Calculated properties

At the DFT-PBEsol level, orthorhombic antipolar ZrO2 (space group No. 61, Pbca) containing barium on 3.12% and tungsten on 3.12% of its cation sites (fully relaxed, single Zr30BaWO64 SQS) (remark: not checked against measurements) shows an energy difference from the polar Pca2_1 phase, E − E(Pca2_1) of -14.9 meV per formula unit.
At the DFT-r2SCAN level, a Mo-on-Ti substitution (Mo_Ti) in rutile TiO2 in P42/mnm (net magnetization 0 μB (q = +2), 1 μB (q = +1)) (remark: depends on the cell's size; such values missed their lab check) shows a Franck–Condon shift d_FC in charge state +2, from the geometry of charge state +1 of 0.90 eV, a Huang–Rhys factor S for relaxation in charge state +2 from the geometry of charge state +1 of 22, an effective mode energy in charge state +2, one-dimensional +2/+1 configuration coordinate of 33 meV and an effective mode energy in charge state +1, one-dimensional +2/+1 configuration coordinate of 28 meV.
According to HSE06 on r2SCAN geometries, an In atom (bonded to 5 O; 3.08 Å from the defect) at interstitial H (charge -1; as a hydroxyl; nearest metals Zn at 2.6 Å, In at 2.6 Å, Ga at 2.6 Å, Zn at 2.6 Å and Ga at 2.7 Å) in amorphous indium gallium zinc oxide with an atomic ratio of In:Ga:Zn = 5:1:3 (remark: such values missed their lab check, which had only other elements; a learned potential made the glass; it may ionize in a larger cell; metals trap two of the electrons, and in HSE06 such forms are almost never as stable as charge +1; includes a lasting rearrangement of the glass) has a ¹¹⁵In quadrupolar coupling constant C_Q of -180 MHz.
At the harmonic transition-state theory on rev-vdW-DF2 level, the reaction SiH2I2* → SiHI2* + H* on Si-terminated tetragonal WSi2(112) precovered with 14.5 F per nm² (1.24 nm² cell) (remark: this method missed its lab check on clean surfaces' barriers; the surface itself rearranges; the layer rearranges into a lower form than its reference; the layer has a lower arrangement that the search missed; counts from the reactant's rearranged layer; may include a further rebuilding of the surface; only an estimate, as no saddle converged) shows a decadic logarithm of the forward rate coefficient in s⁻¹ at 200 °C of -2.8, a decadic logarithm of the forward rate coefficient in s⁻¹ at 300 °C of 0.0 and a decadic logarithm of the forward rate coefficient in s⁻¹ at 400 °C of 1.9.
According to DFT-r2SCAN, Cl migration by the interstitial mechanism in cubic BAs in F-43m (path: the lowest for long-range travel, charge -1) (remark: not checked against measurements) has a migration energy barrier of 1.58 eV, a migration volume (positive if pressure raises the barrier) of -1.1 Å^3, a biaxial strain sensitivity of the activation energy for migration, (001) plane, tension positive, signed minimum over orientations of -31 meV/%, a biaxial strain sensitivity of the activation energy for migration, (001) plane, tension positive, signed maximum over orientations of 108 meV/%, a (∂E_m/∂ε)_min over orientations, uniaxial stress along [110], tension positive of -36 meV/% and a max. dE_m/dε over orientations (uniaxial stress ∥ [110], tensile ε > 0) of 143 meV/%.
At the DFT-PBEsol level, N (interstitial) at the CoSi2(111)∥Ti(0001) coincidence interface (CoSi2 termination: Si) (solute coverage 1 atom per 0.86 nm², 7:12 coincidence cell, 10.9° rotation, Ti strained -2.2% and -2.2%) (remark: not checked against measurements; an idealized interface, with no sites tried inside the Ti; the partner has distorted; it has slipped into the other material's first layer; the interface was relaxed in a higher electronic state) shows a segregation energy from its most stable form, which pushes one Co off its site into an interstice, in bulk CoSi2 (negative if bound) (most stable site) of -5.23 eV.
According to DD-r2SCAN, Al on Si's site next to Si on N's site in β-Si3N4 in P63/m (on the N site with 3 Si neighbours at a mean 1.73 Å, net spin 0 μB at charge +2 and 1 μB at charge +1) (remark: it has rearranged away from the named sites; one charge is never the lowest (negative U); such values missed their lab check) has a Franck–Condon shift d_FC in charge state +2, from the geometry of charge state +1 of 1.75 eV, a Huang–Rhys factor S for relaxation in charge state +2 from the geometry of charge state +1 of 41, an effective mode energy in charge state +2, one-dimensional +2/+1 configuration coordinate of 39 meV, a Franck–Condon shift d_FC in charge state +1, from the geometry of charge state +2 of 1.70 eV, a Huang–Rhys factor S for relaxation in charge state +1 from the geometry of charge state +2 of 52 and an effective mode energy in charge state +1, one-dimensional +2/+1 configuration coordinate of 29 meV.
At the r2SCAN+rVV10//rev-vdW-DF2 level, the SiI/HfSi(210) adsorption system (Si-terminated surface, crystal axes chosen so that b < c < a) (remark: the same calculation in rev-vdW-DF2 missed its lab check; some starts fell apart, so it may be short-lived) shows a formation energy (gas-phase references: SiH4, HI, H2) of -1.43 eV.
At the HSE06 on r2SCAN geometries level, an In atom (bonded to 5 O; to 6 O without the defect; 3.54 Å from the defect) at an O vacancy with one H 2.8 Å away (charge -1; as H on metal; the missing O was bonded to 3 In; the metals nearest to the vacant site are In at 1.9 Å, In at 2.0 Å, In at 2.5 Å, In at 3.1 Å and In at 3.2 Å) in amorphous indium gallium zinc oxide with an atomic ratio of In:Ga:Zn = 4:2:3 (remark: such values missed their lab check, which had only other elements; a learned potential made the glass; metals trap two of the electrons, and in HSE06 such forms are almost never as stable as charge +1) shows a ¹¹⁵In quadrupolar coupling constant C_Q of 290 MHz.
According to DFT-r2SCAN, interstitial C at the coincidence interface of Si-terminated CoSi2(111) with Si-terminated 3C-SiC(111) (most stable interstitial site, one solute atom per 1.10 nm², matched at 9:13 surface cells, rotated by 13.9°, SiC strained by 1.5% and 1.5%) (remark: not checked against measurements; an idealized interface, with no sites tried inside the SiC; it's nearly two separate defects in one place) has a segregation energy from its most stable form, which pushes one Co off its site into an interstice, in bulk CoSi2 (negative if bound) of -2.00 eV.
According to rev-vdW-DF2//r2SCAN+rVV10, the reaction Al(NMe3)* + 3 F* → Al vacancy + AlF3(NMe3)(g) at a top Al atom (originally bonded to 3 F and 3 O) on α-Al2O3(0001) slab with a fluorinated surface holding 10.2 F per nm² (rebuilt surface, 1.37 nm² simulation cell) (remark: not checked against measurements; a state may be metastable; the surface has many rebuilt forms, and lower ones may exist) has a desorption energy of the volatile etch product of 3.80 eV.
According to PBE0-D3(BJ)/SMD//B3LYP-D4, the aqueous oxidation of the Si-Ge bond of Si(OH)2-Ge on an edge of a ten-atom cage cut from silicon and capped with H, as on a (100) face, with Si elsewhere (a cluster model of SiGe) by peracetic acid (3 further explicit waters, etchant at 1 mol/L, multistep oxidation) (remark: this method missed its lab check; ωB97M-V's barriers for Ge and SiGe are far above those from measured etch rates) has an activation free energy at 25 °C (largest rise from the reactants or any earlier minimum) of 64.9 kJ mol⁻¹ and a log10 of the reaction rate per bond in 1/s from the Eyring equation at 25 °C with 1 M etchant of 1.4.
At the PBEsol at r2SCAN's lattice level, a Li–Ag defect pair (Li_i–Ag_Zn) in wurtzite ZnO (charge 0, Cs symmetry, local vibrational mode: the highest of 6) (remark: its lab check passed, but had no case like this) shows a harmonic wavenumber of 725 cm⁻¹.
At the TASK level, an As vacancy near the interface of pseudomorphic Al0.25Ga0.75As on GaAs(001) (6.4 Å into the GaAs from interface 1, at a site bonded to 4 Ga) (remark: one site in one model; the same calculation in HSE06 missed its lab check) shows a U_eff (q = +2) of -0.33 eV, a U_eff (q = +1) of 1.06 eV and a U_eff (q = 0) of -0.10 eV.
According to CCSD(T)//ωB97X-D3(BJ), the gas-phase protolysis Pt(CH2CHCH2)2 + HI → Pt(CH2CHCH2)I + CH3CHCH2 (remark: the same calculation in ωB97M-V missed its lab check on transition metals' reaction enthalpies) has a reaction enthalpy ΔH_r (298 K) of -55.0 kJ mol⁻¹.
According to r2SCAN on r2SCAN+rVV10 geometries, the reaction Hf-O + NH3 → Hf-NH2 + H-O of one molecule with one Hf-O bond in a-La2Hf2O7 (at one 1.99 Å bond picked for a low product, with the attacked Hf bonded to 5 O, and the leaving O to 2 Hf and 2 La at angles of 95°, 124° and 127° to the bond) (remark: the same calculation in r2SCAN+rVV10 missed its lab check on reaction energies; a learned potential made the glass; other bonds change too; the search is unsure in glasses with a metal; the attacked bond doesn't fully break) has a ΔE_rxn (vs. free molecule + empty glass, negative = favourable) of 0.31 eV.
According to optB88-vdW//rev-vdW-DF2, the reaction Rh(cod)(Cp)* → Rh(Cp)* + cod* on Rh(111) precovered with 7.6 O per nm² (1.57 nm² cell, cod: 1,5-cyclooctadiene) (remark: the same calculation in rev-vdW-DF2 missed its lab check on clean surfaces' barriers; the layer has a lower arrangement that the search missed; the saddle has no imaginary mode on a rigid slab; the search may have missed a lower arrangement of the layer; DFT didn't follow the whole path; the clean surface's value is doubtful) has a TS energy shift, covered minus clean surface, gas-referenced of 0.16 eV.
According to DFT-PBEsol, an Y-on-In substitution (Y_In) in w-InN (uncharged) has an interatomic separation r(Y-N) for the 3 N atoms closest to Y of 2.22 Å and an Y–N distance (4th nearest N atom) of 2.23 Å.
At the rev-vdW-DF2 level, CH2CHCO* dissociation to CHCHCO* + H* at the (111) surface of nickel (remark: not checked against measurements) shows a ΔE_rxn (species adsorbed separately) of -0.17 eV.
According to HSE06-D3(BJ)//r2SCAN+rVV10 with a ωB97M-V cluster correction, the etch step (*O)SiF(CH3)2 + HF(g) + NH3(g) → *OH + NH3(g) + SiF2(CH3)2(g) (HF breaking the last Si-O back bond, with NH3 as the proton's relay) on (101) surface of α-cristobalite SiO2 with a single-silanol density of 4.9 nm⁻² (computational cell spanning 1.63 nm² in the surface plane) (remark: not checked against measurements) has a ΔE_rxn with reactants and products at infinite separation of 0.04 eV, an adsorbed product complex energy with respect to the isolated reactants of -1.08 eV and a desorption energy E_des of both gas-phase products of 1.12 eV.
At the TASK on r2SCAN geometries level, cubic SiC (3C, F-43m) doped with 7.6×10²⁰ cm⁻³ Tl (1.56% of the C sites) (non-SOC calculation, ordered array of neutral impurities, host at its undoped r2SCAN lattice constants) (remark: not checked against measurements) shows a computed E − E_VBM of the second-lowest minority-spin impurity band in the gap, band average of 1.97 eV, a computed bottom of the second-lowest minority-spin impurity band in the gap above the valence band edge of 1.79 eV, a computed upper edge of the second-lowest minority-spin in-gap impurity band relative to the VBM of 2.18 eV, a filled fraction of the second-lowest in-gap impurity band (minority spin) of 50 %, a share of the second-lowest minority-spin impurity band in the gap residing on Tl of 32 % and a proportion of the second-lowest in-gap impurity band localised on the neighbours of Tl (minority spin) of 24 %.
At the detailed balance with unit sticking on rev-vdW-DF2 level, Al(CH3)Cl2 adsorbed on the Al-terminated Ni2Al3(10-11) surface (remark: this method missed its lab check on binding energies) shows a log10 k_des (s⁻¹) at 200 °C of -7.4, a log10 k_des (s⁻¹) at 300 °C of -3.2 and a log10 k_des (s⁻¹) at 400 °C of -0.2.
According to DFT-PBEsol, antipolar orthorhombic Pbca HfO2 with an yttrium cation fraction of 6.25% and a compensating oxygen-vacancy concentration of 1.56% of O sites (coherent with the (111) plane of the polar phase at 0% biaxial strain, in its own most stable orientation, one SQS supercell (Hf30Y2O63)) (remark: not checked against measurements) has a relative energy with respect to the ferroelectric Pca2_1 film of -10.3 meV per formula unit.
At the DFT-r2SCAN level, a Cd-on-Al substitution (Cd_Al) in TiAl3 in I4/mmm (lowest-energy inequivalent site, rich limits bounded by the elemental phases or spontaneous vacancy formation, competing compounds not considered) (remark: not checked against measurements) shows a heat of solution of bulk cadmium at the Ti-rich limit of 0.61 eV and a heat of solution of bulk cadmium at the Al-rich limit of 1.19 eV.
According to HISS, a regular Si-O bond near the interface of amorphous SiO2 on β-Ga2O3(-201) (1.7 Å into the amorphous SiO2 from interface 1, total charge 0, reaction: Si-O + HF → Si-F + H-O) (remark: one path at one site in one model; the bonds that change differ from those named; an end point may not be fully relaxed; not checked against measurements) has an E_FS relative to neutral site + HF(g) of -1.05 eV.
According to rev-vdW-DF2//r2SCAN+rVV10, the ligand transfer F* + Si(CH3)4 → CH3* + SiF(CH3)3, which hands CH3 to a top Sc atom (originally bonded to 6 F) on ScF3(100) at its sixfold site (1.62 nm² cell) (remark: not checked against measurements) has a ΔE_ads before reaction (negative if bound) of -0.71 eV, a ΔE (separated reactants → separated products) of 1.24 eV, a final-state energy before desorption, relative to the separated reactants of 0.57 eV, a desorption energy of the product molecule of 0.67 eV and a reaction energy ΔE = E(separated products) − E(separated reactants), lowest-energy surface structure found of 1.04 eV.
At the HISS level, a vacancy–Be defect pair (V_Ga–Be_Ga) in cubic GaAs (net magnetization 2 μB (q = -2), 1 μB (q = -3)) (remark: the pair isn't bound at some charges; such values missed their lab check) shows a vertical optical emission energy, conduction band to defect, charge -2 before capture of 0.48 eV, a vertical defect-to-conduction-band transition energy, initial charge -3 of 1.06 eV, a vertical luminescence energy for valence-band hole capture, initial defect charge -3 of 0.65 eV and a vertical valence-band-to-defect transition energy, initial charge -2 of 1.23 eV.
According to rev-vdW-DF2//r2SCAN+rVV10, the ligand transfer F* + Al(CH3)3 → CH3* + AlF(CH3)2, which hands CH3 to a top Y atom (originally bonded to 3 O and 3 F) on fluorinated (111) surface of cubic bixbyite Y2O3, 3.1 F atoms/nm² (simulation cell with a 1.94 nm² cross-section parallel to the surface) (remark: not checked against measurements; the reagent may bind far more strongly at the surface's O) has a ΔE_ads before reaction (negative if bound) of -1.49 eV.
At the DFT-r2SCAN level, a free-standing 1.18 nm thick (111) film of Mo in Im-3m (13 atomic layers, with 5.8 H atoms/nm² adsorbed in an ordered layer on the top face) shows an optimized spacing between layers 1 and 2, counted from the top surface of 0.740 Å, an optimized spacing between layers 2 and 3, counted from the top surface of 0.856 Å and an optimized spacing between layers 3 and 4, counted from the top surface of 0.887 Å.
According to DFT-r2SCAN, a nitrogen dangling bond with three Ga neighbours plus an added H atom, near the interface of a HfO2 on GaN(0001) stack (depth 1.3 Å in the GaN, N-polar (000-1) face against HfO2, interface 2) (remark: one site in one model; this method missed its lab check) has a bond length N-H (q = 0) of 1.017 Å, a harmonic N-H stretch frequency at charge 0 of 3473 cm⁻¹, an anharmonic N-H stretch vibration wavenumber, q = 0 of 3322 cm⁻¹, a harmonic ν(N-D) at q = 0 of 2538 cm⁻¹ and an anharmonic N-D stretching frequency, charge state 0 of 2457 cm⁻¹.
According to DFT-r2SCAN, an O atom (bonded to 4 Zn; 3.95 Å from the defect) at interstitial H (charge -1; as a hydroxyl; nearest metals Ga at 2.3 Å, Zn at 2.4 Å, Ga at 2.6 Å, Ga at 2.7 Å and Zn at 2.8 Å) in a-GaZnO (Ga:Zn = 1:2) (remark: such values missed their lab check; a learned potential made the glass; it may ionize in a larger cell; metals trap two of the electrons, and in HSE06 such forms are almost never as stable as charge +1) has a ¹⁷O quadrupolar coupling constant C_Q of -1.72 MHz and a quadrupole asymmetry parameter η of 0.21.
At the HSE06 on r2SCAN geometries level, interstitial Ag in a-SiCN:H with 39 at.% H (charge +1, Fermi level at the gap centre, ⟨lowest-energy site⟩ averaged over the simulation cells) (remark: not checked against measurements; the glass is a bond-switching model; the glass settled further in some cells) shows a solution energy referenced to the isolated Ag atom of -0.40 eV.